With PBEsol on HSE06 geometries, we obtain for the hydrogen interstitial in GaN (gallium mononitride) (charge 0, spin 1/2, about C3v symmetry, nucleus: Ga with 4 N at 1.94 to 1.95 Å, 4.06 Å from the atom with the most spin, mean of 3 alike) (remark: this charge is never the stable one; the isotropic part lacks core polarization) an isotropic ⁶⁹Ga hyperfine coupling a of 102 MHz and an axial ⁶⁹Ga hyperfine coupling b (A∥ = a + 2b) of 7.05 MHz.

Calculations on Zn on Ga's site in beta-Ga2O3 [C2/m] (charge 0, spin 1/2, on the Ga site with 4 O at a mean 1.84 Å, about Cs symmetry, nucleus: Ga with 6 O at 1.88 to 2.10 Å, 4.35 Å from the atom with the most spin, mean of 2 alike) with PBEsol on HSE06 geometries (remark: the isotropic part lacks core polarization) yield an isotropic ⁶⁹Ga hyperfine coupling a of -7.38 MHz and an axial ⁶⁹Ga hyperfine coupling b (A∥ = a + 2b) of 0.74 MHz.

With HSE06 hybrid DFT, we obtain for a complex of substitutional lithium on the zinc site and substitutional nitrogen on the oxygen site in InGaZnO₄ (indium gallium zinc oxide) [#10] (Ga and Zn ordered in rows, charge +1, spin 1/2, on the O site with 2 Ga and 2 Zn at a mean 2.03 Å, about C1 symmetry, nucleus: Ga with 3 O at 1.82 to 1.84 Å and 1 N at 1.90 Å, 1.9 Å from the atom with the most spin) (remark: this charge is never the stable one; the isotropic part lacks core polarization) an isotropic ⁶⁹Ga hyperfine coupling a of -57.0 MHz and an axial ⁶⁹Ga hyperfine coupling b (A∥ = a + 2b) of 2.77 MHz.